Simulation summary

SevenNet-0 (machine-learned potential) predicts that the CrMo2W(1 1 0) surface (P4/mmm) (6.5 Å slab) has a surface energy γ of 3.1 J/m2. HSE06 predicts that a neutral Pd vacancy (V_Pd) in AuBiPdSn (P3m1) (36-atom cell, μ_i = μ_i(pure element)) (remark: doubtful: it includes the strain energy of another functional's geometry) has a defect formation energy of 1.1 eV. HISS gives the Fe4NiPt4(1 0 0) surface (I4/mmm) (16.1 Å slab) a work function of 4.3 eV. r2SCAN+SOC predicts that neutral interstitial Te (Te_i) in Bi2La3Te (Immm) (30 atoms per supercell) has a near-Fermi-level density of states (DOS, window half-width ≈ 0.4 eV) of 0.340 states/eV per atom. HSE06 gives O-site F (F_O) (site 2 of 4) in O4VZr (C2/m) (12.5% F doping) a theoretical largest eigenvalue gap in the neighborhood of the Fermi level of 2.594 eV, a theoretical E_LUMO − E_HOMO of 2.594 eV, a net μ_spin per cell of 3 Bohr magnetons and a maximum atom-resolved spin moment of 1.632 Bohr magnetons. GAM gives the Mg2N2Zn(1 0 0) surface (I4/mmm) (4.7 Å slab) a theoretical E_g of 0.0 eV. LDA+SOC gives a thin (0001)-oriented layer of HfNb2Ta2 (around 10 Å in thickness, indices relative to the ordered structure's axes, outermost Ta exchanged for Ti) (remark: doubtful) a work function of 3.8 eV. PBEsol gives the Nb5Ta6(0 0 1) surface (C2/m) (6.2 Å slab) a surface energy γ of 2.9 J/m2. r2SCAN+rVV10 predicts that N2TiZr2 (C2/m) (remark: doubtful: it includes the strain energy of another functional's geometry) has a ΔE_f of -1.7 eV per atom. r2SCAN+rVV10 predicts that the CoGeW(10-10) surface (P-62m) (5.2 Å slab) has a net magnetization of 0.6 Bohr magnetons per atom. PBEsol gives ZrNiCuAl (F-43m) a near-Fermi-level density of states (DOS, window half-width ≈ 0.4 eV) of 0.470 states/eV per atom. PBEsol predicts that AlBiPt2Zr2 (Fdd2) has a theoretical largest eigenvalue gap in the neighborhood of the Fermi level of 0.974 eV and a theoretical E_LUMO − E_HOMO of 0.974 eV. rVV10 gives Se-site Bi (Bi_Se) (next to 3 Ta) in Se4TaZr (P-3m1) (1 of 16 replaced) (remark: doubtful) a substitution energy E_sub of 1.8 eV. HSE06 predicts that ordered Sr2InAu3Sn1.5Ge2.5 (Fmm2) has a near-Fermi-level density of states (DOS, window half-width ≈ 0.4 eV) of 0.235 states/eV per atom and an energy of mixing ΔE_mix (reference states: Sr2InAu3Sn4 and Sr2InAu3Ge4, both in space group P-4m2) of 3.803 meV per atom. r²SCAN predicts that a neutral Pd vacancy (V_Pd) in PdRh2Sn (I4/mmm) (32 atoms per supercell) has a near-Fermi-level density of states (DOS, window half-width ≈ 0.4 eV) of 1.016 states/eV per atom. WC gives a thin (110)-oriented layer of IrMgZn (slab thickness of about 9 Å) a work function of 4.5 eV.